Calculated properties

GGA-PBEsol predicts that Al2Fe25 in R-3m (far pair) (remark: doubtful) has an electronic density of states near the Fermi level (within about 0.4 eV) of 1.283 states/eV per atom, a spin polarisation near the Fermi level of 2.12 %, a total magnetization of the cell of 15.79 Bohr magnetons and a largest on-site spin moment of 1.726 Bohr magnetons. optB86b-vdW gives a Mo atom occupying a Pt lattice site in CaF2-type PtAl$_{2}$ (1 in every 16 substituted) an electronic density of states near the Fermi level (within about 0.4 eV) of 0.403 states/eV per atom. r²SCAN gives LaYNi$_{7}$ in R3m an electronic density of states near the Fermi level (within about 0.4 eV) of 0.834 states/eV per atom, a spin polarisation near the Fermi level of -34.86 %, a largest on-site spin moment of 0.473 Bohr magnetons and an excess enthalpy over a mechanical mixture of R$\bar{3}$m Y$_{2}$Ni$_{7}$ and R$\bar{3}$m La$_{2}$Ni$_{7}$ of 10.28 meV/atom. HSE12s predicts that a Nb atom occupying a Mo lattice site in VMoSb$_{4}$ in Cm (1 in every 6 substituted) has an electronic density of states near the Fermi level (within about 0.4 eV) of 0.298 states/eV per atom.